Relaxed structures from a DFT study of Ti substituting for Si at the Σ3 (112)[1-10] symmetric tilt grain boundary in fluorite CoSi2

They can include metastable forms and reference structures, such as a clean host or a free molecule. Learned potentials proposed many of the starting structures, and made any amorphous part.

A slab (66 Co and 132 Si atoms), relaxed in r2SCAN with the first 27 atoms held:
198
Lattice="11.276 0 0 0 9.2068 0 0 0 36.63" pbc="T T F"
Si 0.942 2.056 15.955
Si 4.701 2.056 15.955
Si 8.459 2.056 15.955
Co 0.942 4.343 16.138
Co 4.701 4.343 16.138
Co 8.459 4.343 16.138
Si 0.942 6.712 16.061
Si 4.701 6.712 16.061
Si 8.459 6.712 16.061
Si 2.821 5.323 17.182
Si 6.58 5.323 17.182
Si 10.339 5.323 17.182
Co 2.821 7.716 17.198
Co 6.58 7.716 17.198
Co 10.339 7.716 17.198
Si 2.821 0.9 17.333
Si 6.58 0.9 17.333
Si 10.339 0.9 17.333
Si 0.942 2.677 18.299
Si 4.701 2.677 18.299
Si 8.459 2.677 18.299
Co 0.942 4.953 18.475
Co 4.701 4.953 18.475
Co 8.459 4.953 18.475
Si 0.942 7.269 18.515
Si 4.701 7.269 18.515
Si 8.459 7.269 18.515
Co 2.832 4.14 6.496
Co 6.59 4.14 6.496
Co 10.349 4.14 6.496
Si 2.829 6.376 6.549
Si 6.588 6.376 6.549
Si 10.346 6.376 6.549
Si 0.951 4.948 7.436
Si 4.71 4.948 7.436
Si 8.469 4.948 7.436
Co 0.95 7.261 7.412
Co 4.708 7.261 7.413
Co 8.467 7.261 7.412
Si 0.946 0.347 7.507
Si 4.705 0.347 7.508
Si 8.464 0.347 7.507
Co 2.827 1.195 8.455
Co 6.585 1.195 8.455
Co 10.344 1.195 8.455
Si 2.829 8.094 8.473
Si 6.588 8.094 8.473
Si 10.346 8.094 8.473
Si 2.824 3.445 8.588
Si 6.582 3.445 8.588
Si 10.341 3.445 8.587
Si 0.947 1.936 9.59
Si 4.706 1.936 9.59
Si 8.465 1.936 9.59
Co 0.946 4.243 9.636
Co 4.705 4.243 9.637
Co 8.463 4.243 9.636
Si 0.946 6.536 9.575
Si 4.704 6.535 9.575
Si 8.463 6.535 9.575
Si 2.825 0.433 10.634
Si 6.583 0.433 10.634
Si 10.342 0.433 10.634
Co 2.825 7.326 10.638
Co 6.584 7.326 10.638
Co 10.343 7.326 10.638
Si 2.826 5.024 10.681
Si 6.585 5.024 10.681
Si 10.344 5.024 10.681
Si 0.946 8.099 11.716
Si 4.705 8.099 11.716
Si 8.464 8.099 11.716
Co 0.945 1.18 11.765
Co 4.704 1.18 11.765
Co 8.463 1.18 11.765
Si 0.942 3.475 11.793
Si 4.701 3.475 11.793
Si 8.46 3.475 11.793
Si 2.821 6.552 12.812
Si 6.58 6.552 12.813
Si 10.339 6.552 12.812
Si 2.824 1.944 12.858
Si 6.583 1.944 12.858
Si 10.342 1.944 12.858
Co 2.822 4.245 12.865
Co 6.581 4.245 12.864
Co 10.339 4.245 12.864
Si 0.942 0.433 13.914
Si 4.701 0.433 13.914
Si 8.459 0.433 13.914
Si 0.943 5.035 13.927
Si 4.702 5.035 13.927
Si 8.461 5.035 13.927
Co 0.943 7.328 13.887
Co 4.701 7.329 13.887
Co 8.46 7.328 13.887
Si 2.823 8.107 14.909
Si 6.581 8.107 14.909
Si 10.34 8.107 14.909
Si 2.821 3.574 15.026
Si 6.58 3.575 15.026
Si 10.338 3.574 15.026
Co 2.822 1.181 15.097
Co 6.58 1.181 15.096
Co 10.339 1.18 15.097
Co 2.822 1.867 19.335
Co 6.581 1.872 19.338
Co 10.338 1.863 19.331
Si 2.825 8.738 19.432
Si 6.577 8.741 19.428
Si 10.334 8.736 19.434
Si 2.824 4.194 19.542
Si 6.579 4.199 19.548
Si 10.337 4.187 19.535
Si 0.941 1.136 20.514
Si 8.457 1.143 20.523
Si 4.703 1.154 20.536
Si 0.947 5.727 20.593
Si 4.702 5.738 20.596
Si 8.454 5.732 20.595
Co 0.944 8.061 20.587
Co 4.706 8.076 20.592
Co 8.446 8.068 20.596
Si 2.824 2.642 21.586
Si 10.338 2.636 21.579
Si 6.583 2.654 21.592
Co 2.829 4.956 21.68
Co 6.577 4.973 21.69
Co 10.337 4.951 21.665
Si 2.828 7.268 21.688
Si 6.571 7.282 21.723
Si 10.333 7.255 21.665
Co 0.94 1.881 22.665
Co 4.707 1.922 22.698
Co 8.463 1.893 22.679
Si 0.942 4.173 22.719
Si 8.458 4.188 22.742
Si 4.705 4.227 22.781
Si 0.943 8.787 22.756
Si 4.707 8.815 22.762
Si 8.425 8.798 22.772
Si 2.818 1.124 23.762
Si 6.586 1.149 23.79
Si 10.338 1.117 23.781
Si 2.832 5.724 23.837
Si 10.336 5.714 23.826
Co 10.307 8.019 23.824
Si 6.588 5.741 23.852
Co 2.844 8.027 23.86
Co 6.551 8.051 23.934
Si 0.928 7.211 24.837
Si 0.928 2.626 24.851
Si 8.484 2.642 24.87
Si 4.729 2.707 24.867
Co 0.945 4.916 24.886
Co 8.465 4.942 24.913
Co 4.717 5.026 24.985
Si 8.45 7.241 24.951
Si 4.683 7.312 25.037
Co 2.824 1.889 25.915
Co 10.351 1.843 25.976
Co 6.619 1.873 25.976
Si 2.827 4.19 25.983
Si 6.599 4.186 26.01
Si 10.344 4.154 25.988
Si 2.798 8.778 26.008
Si 10.28 8.752 25.984
Si 6.538 8.768 26.117
Si 4.708 1.213 26.913
Si 0.964 1.051 26.993
Si 0.95 5.646 27.038
Co 0.864 7.94 26.962
Si 8.488 1.114 27.065
Si 8.491 5.649 27.081
Si 4.707 5.787 27.151
Co 8.42 7.968 27.197
Co 4.588 8.245 27.499
Si 6.644 2.62 28.14
Si 10.449 2.581 28.128
Si 2.895 2.664 28.071
Si 2.673 7.168 28.149
Co 2.848 4.94 28.164
Co 6.598 4.92 28.184
Co 10.399 4.866 28.183
Si 10.35 7.107 28.154
Si 6.533 7.173 28.242
Co 4.724 1.664 29.092
Si 1.006 4.001 29.12
Si 4.728 4.011 29.081
Si 8.498 4.111 29.119
Si 0.786 8.655 29.105
Co 1.217 1.644 29.187
Si 8.698 8.873 29.153
Co 8.583 1.834 29.312
Si 3.149 0.022 29.407
Si 5.306 8.543 29.924
Si 10.556 1.225 30.214
Si 6.658 1.259 30.213
